monoclinic gallia, C in an interstitial position, charge +4, Cs symmetry, local vibrational mode: the highest of 4 found about its light atoms, mainly a stretch of O-C / HSE06 at r²SCAN's lattice (remark: its lab check passed, but had no case like this; further local modes may be missing) / ν$_{harm}$ 1480 1/cm
hafnium zirconate (HfZrO$_4$) (No. 65), Er-on-Hf substitution / HSE06 (remark: a lower state may be missing; the carriers may be the host's own; a charge may not be stable; a further charge may be stable; not checked against measurements) / highest stable defect charge state 1 e
tetragonal rutile tin(IV) oxide, Y-on-Sn substitution, defect charge of -1 / r²SCAN (remark: such values missed their lab check) / initial-state O 1s core-level binding energy shift relative to the pristine crystal, averaged over 4 atoms at 2.2 Å from the defect center (lower value of 2 inequivalent site types at that distance) -1.06 eV / O 1s BE(defective) − BE(pristine), initial state only, 2-atom mean for the higher-valued of 2 kinds of site at 2.2 Å from the defect centre -0.94 eV / initial-state O 1s core-level binding-energy shift relative to the perfect crystal, averaged over 4 atoms 3.6 Å from the defect center -0.28 eV
OH-terminated amorphous SiO$_2$ (4.1 OH nm⁻²), reaction O-H* + HfCl4 → O-HfCl3* + HCl at a full inhibitor layer of butanoic acid (bound by nPrCOOH + OH* → C4H7O2* + H2O; 3.4 per nm²), less one molecule per cell,, 1.45 nm² supercell / optB88-vdW//r²SCAN+rVV10 (remark: not checked against measurements; one patch of a glass that a learned potential made; the separated products may be too high; the slab has a lower form) / ΔE$_{rxn}$ (separated reactants → separated products) -0.64 eV
calcium difluoride (CaF$_2$) (No. 225), P-on-Ca substitution / r²SCAN (remark: this charge state isn't settled) / phosphorus Bader net charge at a total defect charge of -4 -1.35 e / phosphorus Bader net charge at a total defect charge of -5 -2.02 e
gas-phase dissociation Mg(NEt2)(OH) → Mg(OH) + NEt2 / B2GP-PLYP-D3(BJ)//ωB97X-D3(BJ) (remark: not checked against measurements) / D_0 2.99 eV
a-InGaZnO$_4$ (cooling rate 270 K/ps), O atom (bonded to 1 In and 3 Zn; 3.90 Å from the defect) at an O vacancy holding one H (charge -1; as H on metal; the missing O was bonded to 2 In and 2 Zn; nearest metals Zn at 1.8 Å, In at 2.1 Å, Zn at 2.1 Å, In at 2.4 Å and Ga at 3.3 Å) / HSE06 on r²SCAN geometries (remark: such values missed their lab check; a learned potential made the glass; it may ionize in a larger cell; metals trap two of the electrons, and in HSE06 such forms are almost never as stable as charge +1) / nuclear quadrupole coupling constant C_Q of ¹⁷O 1.32 MHz
pristine Ru(0001), adsorbed product of the step OMe* → O* + CH3* (earlier: OMe is adsorbed alone), θ = 0.99 nm⁻² / r²SCAN on r²SCAN+rVV10 geometries (remark: the product may have lower forms) / work function Φ of the adsorbate/substrate system 4.73 eV
missing O atom near the interface of amorphous HfO$_2$ with amorphous In$_2$O$_3$, 0.0 Å into the amorphous HfO2 from interface 1, total charge +2, reaction: H in the O vacancy + H on a nearby anion → the vacancy + H2 / HSE06 (remark: one path at one site in one model; not checked against measurements) / energy of the transition state relative to the final state 0.18 eV
ditantalum carbide (Ta$_2$C) (No. 164), bound H–vacancy pair, with the vacancy on the Ta site, / r²SCAN+rVV10 on rescaled r²SCAN geometries (remark: not checked against measurements) / log10 of the vacancy-to-host-atom ratio at which half of the hydrogen is trapped at 100 °C -12.8 / log10 of the vacancy-to-host-atom ratio at which half of the hydrogen is trapped at 400 °C -7.1 / log10 of the vacancy-to-host-atom ratio at which half of the hydrogen is trapped at 800 °C -4.4
4H-carborundum (No. 186), Pt in an interstitial position, energetically preferred configuration in each charge state / r²SCAN (remark: not checked against measurements) / (0/+) defect level above the top of the valence band 0.75 eV / ∂(ε(+1/0) − E$_{VBM}$)/∂P 4 meV/GPa / rate of change with pressure of E$_C$ − E$_T$ for the (+1/0) level -2 meV/GPa
monoclinic hafnium dioxide (No. 14), complex formed by a C-on-O substitution and a Si-on-Hf substitution, charge +3, spin 1/2, on the O site with 3 Hf at a mean 2.08 Å, about C1 symmetry, nucleus: O with 1 C at 1.38 Å and 2 Hf at 2.12 to 2.19 Å, 1.38 Å from the atom with the most spin / HSE06 / ¹⁷O HFC principal value A$_{ii}$ (lowest in magnitude) -0.64 MHz / intermediate-magnitude principal value of the ¹⁷O hyperfine tensor -1.88 MHz / largest-magnitude principal value of the ¹⁷O hyperfine tensor -42.5 MHz / core-polarisation term of the isotropic ¹⁷O HFCC 9.17 MHz
2nd TS of Ga-N scission in GaN wet etching (etchant H$_3$PO$_4$, water solvent, cluster model GaCl$_2$(H$_2$O)-NH$_2$), 3 further explicit waters, etchant at 1 mol/L, a path on which the metal first binds the new group; at this point: Ga-N breaks / ωB97M-V/SMD//B3LYP-D4 / WBI(Ga–N_leaving) 0.12 / IAO partial charge of the central Ga 1.03 e / IAO partial charge of the leaving nitrogen atom -0.83 e
gaseous Rh(cod)⁻, singlet, anion of: (1,5-cyclooctadiene)rhodium / ωB97X-D3(BJ) (remark: a ground state's spin is unsure) / shortest center-to-ligand Rh-C distance 2.003 angstrom / longest centre–ligand distance r$_{max}$(Rh–C) 2.166 angstrom
amorphous mixed oxide of indium, gallium and zinc in the atomic proportions 2:2:1, H atom (of a hydroxyl; nearest O at 0.971 and 2.12 Å; its O has Zn at 2.02 Å (which has 4 O), Ga at 2.03 Å (5 O), In at 2.30 Å (6 O)) at interstitial H (charge +1; as a hydroxyl; nearest metals Ga at 2.4 Å, In at 2.5 Å, Ga at 2.5 Å, Zn at 2.6 Å and Ga at 2.9 Å) / r²SCAN (remark: such values missed their lab check, which had only other elements; a learned potential made the glass) / ²H QCC (C_Q) 0.274 MHz / asymmetry parameter of the nuclear quadrupole interaction 0.07
pristine Mo(110), ordered monolayer of the carboxylic acid C13H10O2 (R-COOH → RCOO* + ½ H2, R = biphenyl-4-yl), coverage 4.09 molecules nm⁻², 2 per surface cell / rev-vdW-DF2 (remark: not checked against measurements; a carboxylate has bent over, and binds through its carbon too) / monolayer formation energy per molecule from the uncoated substrate and the vapor (negative values favorable) -2.89 eV / energy change per unit area on reaction of the gas with the uncoated surface (negative if energy is released) -11.8 eV/nm²
ZrO$_2$:Lu (Pca2₁, 6.25% cation-site substitution, 1.56% of O sites vacant for charge balance), stress-free boundary conditions, one quasirandom Zr$_{30}$Lu$_2$O$_{63}$ simulation cell, whole-cell polarization switching that swaps polar and spacer layers / HSE06 on r²SCAN+rVV10 geometries (remark: not checked against measurements) / ferroelectric switching barrier 33.5 meV per formula unit
F-substituted IrSi(011) (Si-terminated, one Si → F, site depth 2.7 Å), c > a > b cell setting / rev-vdW-DF2 (remark: this method missed its lab check on pure metals) / substitution energy of F for Si (F referenced to gas-phase HF minus ½ H$_2$, Si to solid Si) 4.90 eV / E$_{seg}$ (vs. equivalent site 4.5 Å deep, negative when this site is preferred) 0.52 eV
zinc-blende SiGe, complex formed by a P-on-Ge substitution and a Si vacancy defect, an ordered alloy, charge -2, spin 1/2, about Cs symmetry, nucleus: Si with 4 Ge at 2.41 to 2.47 Å, 2.47 Å from the atom with the most spin, mean of 2 alike / r²SCAN on HSE06 geometries / Voronoi spin population of the atom 0.071 electrons
isolated system of one neutral boron atom and one neutral magnesium atom, lowest-energy state found, with respect to the isolated atoms / scalar-relativistic MP2 (remark: not checked against measurements) / interaction energy at a separation of 0.07 Å 7905.1 eV / interaction energy at a separation of 0.1 Å 4724.0 eV / interaction energy at a separation of 0.125 Å 3321.8 eV / interaction energy at a separation of 0.15 Å 2445.0 eV / interaction energy at a separation of 0.2 Å 1467.7 eV / interaction energy at a separation of 0.25 Å 980.9 eV
hexagonal gallium mononitride, W in an interstitial position, charge +3, spin 1/2, about Cs symmetry, nucleus: Ga with 4 N at 1.91 to 2.02 Å, 2.91 Å from the atom with the most spin / PBEsol on HSE06 geometries / C$_Q$(⁶⁹Ga) 24.6 MHz / Voronoi spin population of the atom 0.006 electrons
B interstitial at the (011) twin boundary of MnP-type NiSi, solute coverage 1.51 atoms/nm² / r²SCAN + Landauer transport (remark: this method missed its lab check on pure metals' clean boundaries; may not be converged) / impurity-induced excess boundary resistance (resistance × area) 0.050 fΩ m² / AR 1.89 fΩ m² / average reflection probability R 51.6 % / specific Landauer conductance (per unit area) 0.2726 ×10¹⁵ S/m²
gas-phase dissociation PH2(vinyl) → PH2 + C2H3 / B2GP-PLYP-D3(BJ)//ωB97X-D3(BJ) (remark: not checked against measurements) / D_0 3.39 eV
hexagonal La2O3 (P-3m1), vacancy of O next to a vacancy of O, charge +1, spin 1/2, on the O site with 6 La at a mean 2.73 Å and the O site with 4 La at a mean 2.39 Å, about Cs symmetry, nucleus: O with 6 La at 2.59 to 2.82 Å, 2.59 Å from the atom with the most spin / r²SCAN on HSE06 geometries / ¹⁷O quadrupolar coupling constant C$_Q$ 0.49 MHz / Voronoi spin population of the atom 0.007 electrons